Simulation summary

* Ag(111) on a TiAl-terminated Ti3AlC(001) substrate: r2SCAN+rVV10 work of separation 2.43 J/m^2, min(W_sep, 2γ_metal) 2.43 J/m^2, Young–Dupré contact angle 16 degrees, interfacial spacing d 2.30 Å